{"compound": "rhombohedral MgRh3(SO4)6", "space_group": "R3, no. 146", "method": "DFT-HSE06", "theoretical E_g (direct) [eV]": 0.72}
{"compound": "cubic Li2PdSb", "space_group": "F-43m, no. 216", "method": "DFT-r2SCAN", "absorptive part of the interband relative permittivity at 0.5 eV": 28, "absorptive part of the interband relative permittivity at 0.75 eV": 5.2, "absorptive part of the interband relative permittivity at 1 eV": 2.0, "absorptive part of the interband relative permittivity at 1.25 eV": 1.2, "absorptive part of the interband relative permittivity at 1.5 eV": 0.94, "absorptive part of the interband relative permittivity at 2 eV": 0.57}
{"compound": "EuAl2Ge2", "space_group": "P-3m1", "method": "DFT-r2SCAN", "relative change in magnetic moment per unit volumetric strain, (dM/M)/(dV/V)": 0.01, "bulk modulus of elasticity [GPa]": 62.6}
{"compound": "orthorhombic Pb(N3)Br", "space_group": "Pnma, no. 62", "method": "DFT-r2SCAN", "average atomic basin volume of lead from Bader analysis [Å^3]": 23.4, "average atomic basin volume of nitrogen from Bader analysis [Å^3]": 12.9, "average atomic basin volume of bromine from Bader analysis [Å^3]": 33.3}
{"compound": "tetragonal Bi4Po2O9Br2", "space_group": "P4mm, no. 99", "method": "r2SCAN+rVV10", "m_h* (ab plane) [m_e]": 2.0, "m_h* along c [m_e]": 9.4}
{"compound": "monoclinic HfTi4Mn", "space_group": "C2/m, no. 12", "method": "DFT-r2SCAN", "ω_p [eV]": 2.73, "√⟨v_F²⟩ [×10⁵ m/s]": 2.60, "product of electrical resistivity ρ and carrier mean free path λ [×10⁻¹⁶ Ω m²]": 18.3, "minimum plasma energy ħω_p [eV]": 2.41, "largest principal value of ω_p [eV]": 3.23, "ρλ product along the best axis [×10⁻¹⁶ Ω m²]": 13.6}
{"compound": "hexagonal Ba5Ga5Ge", "space_group": "P-6m2, no. 187", "method": "DFT-r2SCAN", "lightness in the CIE L*a*b* color space": 76, "CIELAB red-green coordinate a*": 1, "b*": 1, "CIELAB chroma": 2}
{"compound": "monoclinic Cs3TlFe2Cl8", "space_group": "C2, no. 5", "method": "r2SCAN+U+rVV10", "normalized first moment of the occupied Fe 3d projected density of states about the VBM [eV]": -3.51, "chlorine 3p occupation number per atom": 5.7, "normalized first moment of the occupied Cl 3p projected density of states about the VBM [eV]": -2.42}
{"compound": "Fr2Sr2BiSb", "space_group": "P4mm", "method": "r2SCAN+rVV10", "theoretical E_g (direct) [eV]": 1.25, "theoretical band gap with SOC [eV]": 0.87, "theoretical lowest direct bandgap including spin-orbit interaction [eV]": 0.87}
{"compound": "tetragonal ZnMnGa4S8", "space_group": "P-4, no. 81", "method": "DFT-r2SCAN", "magnetic moment [μ_B/atom]": 0.00}
{"compound": "orthorhombic Sm6Co2In", "space_group": "Immm, no. 71", "method": "DFT-r2SCAN", "net magnetic moment excluding 4f moments [μB per formula unit]": 0.00}
{"compound": "trigonal Rb3Cu2HgCl9", "space_group": "P-3m1, no. 164", "method": "r2SCAN+U+rVV10", "magnetic moment [μ_B/atom]": 0.00}
{"compound": "tetragonal Fe2IrPt9", "space_group": "P4/mmm, no. 123", "method": "DFT-r2SCAN", "nearest-neighbour bond length d(Fe–Pt) [Å]": 2.72, "shortest Pt–Pt distance [Å]": 2.73, "nearest-neighbour bond length d(Ir–Pt) [Å]": 2.76}
{"compound": "cubic Ra2CmTaO6", "space_group": "Fm-3m, no. 225", "method": "r2SCAN shifted to the HSE06 gap", "threshold energy for direct absorption of 10 per micrometer [eV]": 4.86, "direct optical absorption coefficient α at λ = 589 nm [per μm]": 0.00, "limiting efficiency of a 0.5-micrometre-thick solar cell based on the direct absorption spectrum [%]": 0.0}
{"compound": "tetragonal Ca2AuZn4Ge3", "space_group": "P-4m2, no. 115", "method": "DFT-r2SCAN", "gold 5d occupation number per atom": 9.7, "occupied Au 5d band centre relative to E_F [eV]": -4.95, "zinc 3d occupation number per atom": 10, "occupied Zn 3d band centre relative to E_F [eV]": -7.78, "germanium 4s occupation number per atom": 1.7, "occupied Ge 4s band centre relative to E_F [eV]": -8.85}
{"compound": "monoclinic CaSnV2O8", "space_group": "C2/m, no. 12", "method": "DFT-r2SCAN", "V_zz(V) [×10²¹ V/m²]": 1.54, "η_Q(V)": 0.02, "unsigned quadrupole coupling constant (QCC) of V [MHz]": 1.94, "position of the highest-frequency peak in the vanadium NQR spectrum [MHz]": 0.416}